harmonic transition-state theory on optB88-vdW//rev-vdW-DF2 run on bond scission SiH3Cl* → SiH2Cl* + H* on Ru/Si-terminated CsCl-structure RuSi(110) bearing 6.2 coadsorbed CO per nm², A = 0.97 nm² (remark: the same calculation in rev-vdW-DF2 missed its lab check on clean surfaces' barriers; it may split as it lands) finished: log10 of the forward rate constant in s⁻¹ at 200 °C = 6.6, log10 of the forward rate constant in s⁻¹ at 300 °C = 7.7, log10 of the forward rate constant in s⁻¹ at 400 °C = 8.5